Simulation summary

formula	symmetry	functional	remark	ΔE$_{f}$ [eV atom⁻¹]
monoclinic TiSi$_{2}$O$_{6}$	No. 5	LDA	doubtful: it includes the strain energy of another functional's geometry	-3.18
tetragonal ordered Sr$_{0.5}$Ca$_{0.5}$PbSe$_{3}$	No. 121	PBEsol	-	-0.77
Ni6BC2	P-62m	MACE-MPA-0 (machine-learned potential)	-	0.17
monoclinic W$_{4}$Ta	No. 12	PET-OMat-S (machine-learned potential)	-	-0.06